HSE06 hybrid DFT predicts that Na₂TlHoI₆ in R3 (remark: 4f levels left out) has a calculated energy band gap of 3.83 eV.
r2SCAN meta-GGA gives Cs₂Rb₃AtO₆ in C2/m a ⟨q_Bader⟩(Cs) of 0.83 e, a ⟨q_Bader⟩(Rb) of 0.84 e, a ⟨q_Bader⟩(At) of 3.21 e and a ⟨q_Bader⟩(O) of -1.23 e.
r2SCAN meta-GGA gives Pd₈Cu₂Ge in C2/m a G of 41.0 GPa, a Young's modulus E of 114 GPa, a Poisson coefficient of 0.39, a mass density of 11.1 g/cm³, a bulk modulus of 170 GPa and a universal elastic anisotropy index of 2.8.
r2SCAN+rVV10 shifted to the HSE06 gap predicts that K₂ThSe₃ in C2/m has a photon energy at which the direct absorption coefficient reaches 1 μm⁻¹ of 3.65 eV, a calculated absorption edge offset above Eg of 0.17 eV, a photon energy at which the direct absorption coefficient reaches 10 μm⁻¹ of 3.82 eV, an α at 589 nm (direct transitions only) of 0.00 per μm and a photovoltaic efficiency limit of a 0.5 μm film from direct optical transitions of 0.8 %.